Simulation summary

When FMnMoNaO4 [C2/c, #15] is calculated with r2SCAN+U, the compression modulus is 59 GPa.
We ran r2SCAN on the (10-10) surface plane of GaMn6Nb6Si4Zn [P-62m, #189] and found that its γ_surf is 2.22 J m-2.
When Au3PdV [Cm, #8] is calculated with r2SCAN, the compression modulus is 156 GPa.
When ClRe3Se4 [P-1, #2] is calculated with r2SCAN+rVV10, the compression modulus is 37 GPa.
When Cl6Cs2Sb [I4_1/amd, #141] is calculated with r2SCAN, the ε∞ (r2SCAN) is 4.35.
When Fe2S8SiZn3 [Pc, #7] (transition: Curie) is calculated with r2SCAN fit to orders, the mean-field Curie temperature from energy mapping is 1889 K, the Curie-Weiss temperature from energy mapping is -2298 K and the magnon bandwidth from energy mapping is 207 meV.
We ran r2SCAN+rVV10 on the (001) surface plane of SSbSeTl [P2_1/m, #11] and found that its γ_surf is 0.21 J m-2.
We ran r2SCAN on AgTiNbO5 [P-1] and found that its calculated smallest direct gap is 2.35 eV.
When the (101) surface plane of AsLiMn [P4/nmm, #129] is calculated with r2SCAN, the γ_surf is 0.60 J m-2.
We ran r2SCAN+U+rVV10 on Bi2Fe2O5 [P-3] and found that its ρ_calc is 8.08 g/cm³, its signed distance to the hull of all other phases (positive above) is 99 meV per atom and its density of states at the Fermi level is 0.04 per eV per atom.
When Al2KO6Ta [C2/m, #12] is calculated with HSE06, the calculated band gap Eg is 4.39 eV.
We ran r2SCAN+rVV10 on Bi2O6W [Fmm2, #42] and found that its total magnetic moment per atom is 0.00 μB/atom.
When perovskite CaO3Tc is calculated with SCAN, the formation energy from the elements is -2.47 eV atom⁻¹.
We ran r2SCAN+U on double perovskite CoIrLa2O6 and found that its compression modulus is 170 GPa.
We ran r2SCAN+U on BNiO4Y [Pnma, #62] and found that its ρ_calc is 4.65 g/cm³ and its signed distance to the hull of all other phases (positive above) is 114 meV per atom.
We ran r2SCAN on AuHfReTi [P4/nmm, #129] and found that its calculated band gap Eg is 0.00 eV.
We ran PET-MAD, harmonic, on a structure that the potential relaxed and DFT didn't on CuMoO3 [P21/m] and found that its MLIP-predicted lowest ω_opt(Γ) (< 0 if imaginary) is -124 cm⁻¹, its ML-potential frequency of the top Gamma-point phonon excluding the LO shift is 990 cm⁻¹, its MLIP-predicted frequency of the softest cell-doubling mode (negative for an unstable mode) is -124 cm⁻¹, its most negative phonon frequency (MLIP, 0 if no imaginary modes) is -124 cm⁻¹ and its highest phonon frequency from a machine-learned interatomic potential is 1018 cm⁻¹.
We ran r2SCAN on ordered CrSn0.5Ge0.5 [Pmma, #51] and found that its ρ_calc is 6.01 g/cm³, its signed distance to the hull of all other phases (positive above) is 88 meV per atom, its atomization energy per atom is 3.45 eV atom⁻¹ and its density of states at the Fermi level is 0.17 per eV per atom.
We ran r2SCAN+DMFT at 600 K with a fixed double counting on Ti3Te2 [I4/mmm] and found that its share of the density of states projected onto magnetic ions at the poorer gap edge in dynamical mean-field theory (0 if there is no gap or a wide band sets it) is 0.00 %.
We ran r2SCAN+rVV10 on AgAuO·H2O [P1, #1] and found that its formation energy from the elements is -0.59 eV atom⁻¹.
When Mn8Si [Cmcm, #63] is calculated with r2SCAN, the cell volume per atom is 13.1 Å3/atom.
When O5TiZn3 [Pca2_1, #29] is calculated with r2SCAN, the calculated smallest direct gap is 2.63 eV.
When BNO4 [Cc] is calculated with r2SCAN+rVV10, the compression modulus is 25 GPa.
When Al7Co2Fe5 [P2/m, #10] is calculated with r2SCAN, the largest local moment is 2.02 μB, the saturation magnetisation μ_0M_s is 0.00 T and the abs((N_↑ − N_↓)/(N_↑ + N_↓)) at EF is 0.00 %.